DFT results

transition-state theory on optB88-vdW//r2SCAN+rVV10 (no better than guessing on published processes) predicts that the initial uptake of MoOCl4 with no inhibitor on bare Mo(110) vs. monoclinic ZrO2(-111) hydroxylated to 4.5 nm⁻² bridging OH (precursor partial pressure 10 Pa) (remark: r2SCAN+rVV10 missed its lab check on sticking probabilities; first steps on ideal surfaces, not a film's selectivity; this approach missed its lab check on selectivity; uptake on Mo(110) may be too high) has a decadic logarithm of the uptake rate ratio r(Mo(110))/r(ZrO2) at 250 °C of 0.0, a decadic logarithm of the uptake rate ratio r(Mo(110))/r(ZrO2) at 400 °C of 0.0 and a decadic logarithm of the uptake rate ratio r(Mo(110))/r(ZrO2) at 550 °C of 0.0. r2SCAN on HSE06 geometries gives Mg at a substitutional site (MgSi) in diamond cubic silicon [Fd-3m, no. 227] (charge +1, spin 3/2, about Td symmetry, nucleus: Si with 3 Si at 2.33 Å and 1 Mg at 2.59 Å, 2.59 Å from the atom with the most spin, mean of 4 alike) (remark: a mean over unlike nuclei or directions) a site spin magnetisation (Voronoi-cell integration) of 0.280 electrons. r2SCAN meta-GGA gives a Ga atom (bonded to 4 O; 3.67 Å from the defect) at an O vacancy (charge 0; the missing O was bonded to 3 Ga; nearest metals Ga at 1.4 Å, Ga at 1.6 Å, Ga at 3.3 Å, Zn at 3.3 Å and Zn at 3.3 Å) in amorphous In-Ga-Zn oxide (In:Ga:Zn = 1:3:2) (remark: not checked against measurements; a learned potential made the glass; with the core hole its sign may differ) a Ga 1s binding energy shift without final-state effects, relative to the Ga average in the defect-free film of -0.33 eV and an initial-state Ga 1s core-level shift (CLS) from the same atom's binding energy in the pristine structure of 0.02 eV. r2SCAN+rVV10//rev-vdW-DF2 gives the reaction RhF* → Rh* + F* on Rh(111) precovered with 15.9 Si per nm² (1.01 nm² cell) (remark: this method puts whole depositions too far uphill; the slab's lower magnetic state isn't used) a ΔE of reaction with adsorbates at infinite separation of -0.81 eV. ωB97M-V/C-PCM//B3LYP-D4 predicts that the aqueous oxidation of the Ge-Ge bond of GeH(GeH3)2-GeH3 (a cluster model of germanium) by peracetic acid (3 further explicit waters, etchant at 1 mol/L, one-step oxidation) (remark: this method missed its lab check; probably too high, as this functional overestimates saddles with a long O-O bond) has a Gibbs energy of the transition state relative to the separated reactants (2 Ge-O bonds form, Ge-Ge breaks and O-O breaks, 25 °C) of 159.6 kJ/mol. binary-encounter-Bethe (BEB) theory on Hartree-Fock orbitals with an ωB97M-V threshold predicts that gaseous Sb(SiH3) (name: (silyl)antimony) (remark: not checked against measurements) has a total electron impact ionisation cross-section at 70 eV of 9.64 Å², a total electron impact ionisation cross-section at 100 eV of 8.66 Å², a total electron impact ionisation cross-section at 200 eV of 6.14 Å², a total electron impact ionisation cross-section at 500 eV of 3.30 Å² and a total electron impact ionisation cross-section at 1000 eV of 1.93 Å². rev-vdW-DF2 gives the surface step cyclo[C(CH2CH3)CH2CH2CH2CH2]* → cyclo[C(CH2CH3)CH2CH2CH2CH]* + H* on the Ni-terminated δ-Ni2Si(100) surface, axes b < a < c (remark: not checked against measurements) a ΔE of reaction with adsorbates at infinite separation of -0.41 eV. rev-vdW-DF2 gives the dissociation of adsorbed SiClOH into adsorbed OH and SiCl on the Si-terminated (112) surface of tetragonal MoSi2 (remark: not checked against measurements; the surface itself rearranges) a ΔE of reaction with adsorbates at infinite separation of -0.17 eV. PBE0-D3(BJ)//ωB97X-D3(BJ) gives the gas-phase ion-pair formation e⁻ + TiCpMe3 → TiCpMe2⁺ + CH3⁻ + e⁻ (remark: not checked against measurements) a thermochemical threshold at 0 K of 8.98 eV. B2GP-PLYP-D3(BJ)//ωB97X-D3(BJ) predicts that the gas-phase ion-pair formation e⁻ + EtCOMe → CH3CH2CO⁺ + CH3⁻ + e⁻ (parent molecule: 2-butanone) (remark: not checked against measurements) has a thermochemical threshold at 0 K of 10.23 eV. TASK on r2SCAN geometries gives As-doped Ge (Fd-3m, 8.1×10²⁰ cm⁻³, 1.85 at.% substitutional As) (non-SOC calculation, ordered array of neutral impurities, host at its undoped r2SCAN lattice constants, conduction band edge defined at L) (remark: the same calculation in HSE06 missed its lab check; the Fermi level is uncertain; the sampled k-points may miss some valleys) a Fermi level with the valence band maximum set to zero of 1.197 eV and a blue shift of the absorption edge of 0.538 eV. LAK gives HfRhGe [Pnma, no. 62] (DFT-r2SCAN optimised structure, b0 < a0 < c0) a mean Fermi velocity vF of 3.11 ×10⁵ m/s.